Calculated properties

[PET-OMat-S (machine-learned potential)] GaAl2PAs2 (P3m1), As_Al× (next to 3 As and 1 P), 24-atom simulation cell, with respect to the elemental phases: E_form = 2.26 eV
[GGA-PBEsol] SnCSi (P3m1), neutral Sn-on-Si antisite (3-fold site), 24-atom cell, from the pure elements: E_form = 1.22 eV
[vdW-DF-C09] heptascandium decachloride (C2/m), V_Sc× (site 3 of 4), supercell of 51 atoms, under chlorine-rich conditions (remark: doubtful: it includes the strain energy of another functional's geometry): E_form = -3.27 eV
[GGA-PBE] molybdenum mononitride (P63/mmc), V_Mo× (site 1 of 2), supercell of 32 atoms, under nitrogen-rich conditions (remark: doubtful: it includes the strain energy of another functional's geometry): E_form = -0.04 eV
[MACE-MPA-0 (machine-learned potential)] Al3Ga3As4Bi2 (Cm), As_i×, 48-atom simulation cell, with respect to the elemental phases: E_form = 1.44 eV
[AM05] indium(II) telluride-II, In_i×, supercell of 32 atoms, under indium-rich conditions (remark: doubtful: it includes the strain energy of another functional's geometry): E_form = 2.17 eV
[MACE-MPA-0 (machine-learned potential)] Rb2Sn2O3 (R-3m), V_Rb× (site 2 of 2), 28-atom simulation cell, with respect to the elemental phases: E_form = 1.75 eV
[PBE+D3(BJ)] Ga2Al3P3As2 (Cm), neutral P-on-Ga antisite (next to 3 As and 1 P), 30-atom cell, from the pure elements (remark: doubtful: it includes the strain energy of another functional's geometry): E_form = 2.46 eV
[PBE+D3(BJ)] In4Te2SeS (P3m1), V_S×, 32-atom simulation cell, with respect to the elemental phases: E_form = 2.67 eV
[r2SCAN meta-GGA] Hf2ZrTiO8 (I-42m), V_Hf×, 24-atom simulation cell, with respect to the elemental phases: E_form = 16.61 eV
[MACE-MPA-0 (machine-learned potential)] ordered Sn0.25Si0.75 (C2), Sn_i×, supercell of 32 atoms, under silicon-rich conditions: E_form = 0.69 eV
[r2SCAN meta-GGA] CuAlSiSe4 (I-4), Se_Si×, 35-atom simulation cell, with respect to the elemental phases (remark: doubtful: it includes the strain energy of another functional's geometry): E_form = 2.83 eV
[GGA-PBEsol] ordered Sn0.5Si0.5O2 (Cmmm), V_Sn×, 24-atom simulation cell, with respect to the elemental phases (remark: doubtful): E_form = 9.15 eV
[GGA-PBE] Sc2InN3 (Immm), V_In×, 30-atom simulation cell, with respect to the elemental phases (remark: doubtful: it includes the strain energy of another functional's geometry): E_form = 4.20 eV
[GGA-PBE] tantalum disilicide (Fddd), B_i×, supercell of 36 atoms, under tantalum-rich conditions: E_form = 2.52 eV
[BLYP] FeScO3 (R32), V_Sc×, 40-atom simulation cell, with respect to the elemental phases (remark: doubtful: it includes the strain energy of another functional's geometry): E_form = 8.06 eV